First-principles data

| Formula | Space group | Case | Functional | Result | experiment |
|---|---|---|---|---|---|
| RbAgPbCl4 | P21/m | - | r2SCAN+rVV10 | electrons per atom (filled shells, Rb 4p) 6.0; band centre from the valence band top (filled shells, Rb 4p) -9.42 eV; electrons per atom (filled shells, Ag 4d) 9.8; band centre from the valence band top (filled shells, Ag 4d) -2.07 eV; electrons per atom (filled shells, Pb 6s) 2.0; band centre from the valence band top (filled shells, Pb 6s) -6.46 eV | - |
| Ca2RhCu2 | Immm | - | DFT (r2SCAN) | plasma frequency 4.47 eV; rms Fermi velocity 5.88 ×10⁵ m/s; resistivity times mean free path 14.9 ×10⁻¹⁶ Ω m²; lowest plasma frequency 3.38 eV; highest plasma frequency 5.56 eV; resistivity times mean free path along best axis 9.80 ×10⁻¹⁶ Ω m² | - |
| PuPS4 | P-1 | - | r2SCAN+rVV10 | hole mass (at 22° from [11−1]) 14 m_e; hole mass (at 2° from [1−1−1]) 18 m_e; hole mass (at 5° from [101]) 21 m_e | - |
| Rb2Hg2UI6 | C2/m | - | r2SCAN+rVV10 | largest spin moment within a sphere 2.11 μB | - |
| Y2PdGa | P21/m | - | DFT (r2SCAN) | nearest neighbours (Pd–Ga) 2.80 Å; nearest neighbours (Y–Pd) 2.89 Å | - |
| Cr5Ir | P4/mmm | - | DFT (r2SCAN) | states at the Fermi level per eV per atom of its element (Cr 3d) 0.59; states at the Fermi level per eV per atom of its element (Ir 5d) 1.23 | - |
| Fe3Co2Ir3 | Pmmm | - | DFT (r2SCAN) | site moments (Co) 2.09 μB | - |
| La2Pd3PtAl4 | P-4m2 | - | DFT (r2SCAN) | interband ε2 (0.5 eV) 95; interband ε2 (0.75 eV) 52; interband ε2 (1 eV) 32; interband ε2 (1.25 eV) 24; interband ε2 (1.5 eV) 17; interband ε2 (2 eV) 13 | - |
| NbVSn4 | I4/mcm | - | DFT (r2SCAN) | net moment 0.0 μB/atom | - |
| Y2Pd6B | R-3m | - | DFT (r2SCAN) | permittivity at 633 nm (ε1) 6.5; permittivity at 633 nm (ε2) 22 | - |
| CsSrCl3 | P4/mbm | - | r2SCAN+rVV10 | distance to the next valence band 0.00 eV | - |
| SrLaInO4 | Pca21 | - | DFT (r2SCAN) | energy above hull 35 meV/atom; cohesive energy 5.61 eV/atom; density 6.15 g/cm³ | - |
| BaZn2Ga3 | P6/mmm | - | DFT (r2SCAN) | quadrupole coupling size (Zn) 10.9 MHz; highest NQR line (Zn) 3.28 MHz; field gradient Vzz (Ga) 2.66 ×10²¹ V/m²; field gradient's asymmetry (Ga) 0.91; quadrupole coupling size (Ga) 11.0 MHz; highest NQR line (Ga) 6.21 MHz | - |
| CaRhZn | Imma | - | DFT (r2SCAN) | reflectance (450 nm) 48 %; reflectance (550 nm) 56 %; reflectance (633 nm) 59 %; reflectance (650 nm) 60 % | - |
| YNi2GeP | I4mm | - | DFT (r2SCAN) | mean interband ε2 from 800 to 2500 nm 22 | - |
| LiErSeS | R3m | - | r2SCAN shifted to the HSE06 gap | refractive index at long wavelengths 2.39; electronic permittivity 5.70; refractive index at 589 nm 2.52; birefringence at long wavelengths 0.103; birefringence at 589 nm 0.135; Abbe number 14 | - |
| TiF4 | I4/mmm | - | r2SCAN+rVV10 | energy of formation -3.6 eV/atom | TiF4 (Pnma): formation enthalpy -1649 kJ/mol (298 K, fluorine bomb calorimetry) |
| LaPtAl3 | Pnma | - | DFT (r2SCAN) | energy of formation -0.9 eV/atom | - |
| LaMgB | Cmcm | - | DFT (r2SCAN) | states at the Fermi level per eV per atom of its element (La 5d) 0.98; states at the Fermi level per eV per atom of its element (La 4f) 0.11; states at the Fermi level per eV per atom of its element (B 2p) 0.18 | - |
| TlBaVS4 | P21/m | - | r2SCAN+rVV10 shifted to the HSE06 gap | theoretical onset above band gap 0.21 eV; onset of direct absorption at 10 per μm 2.87 eV; direct absorption at 589 nm 0.00 per μm; efficiency of an ideal solar cell 0.5 μm thick by direct absorption 9.0 % | - |
| Pd5Pt6Al | Immm | - | DFT (r2SCAN) | states at the Fermi level 1.22 per eV per atom | - |
| EuGdSe2 | R-3m | Mössbauer hyperfine parameters of 155Gd | r2SCAN+rVV10 | isomer shift against a source in SmPd3 (Gd) 0.67 mm/s; quadrupole coupling (Gd) -0.14 mm/s; field gradient Vzz (Gd) -0.31 ×10²¹ V/m²; field gradient's asymmetry (Gd) 0.00 | - |
| CaSc2Po4 | P2/m | - | r2SCAN+rVV10 | volume 33 Å³/atom | - |
| Ni2InSn2 | Pmmn | - | DFT (r2SCAN) | reflectance (450 nm) 47 %; reflectance (550 nm) 61 %; reflectance (633 nm) 64 %; reflectance (650 nm) 64 % | - |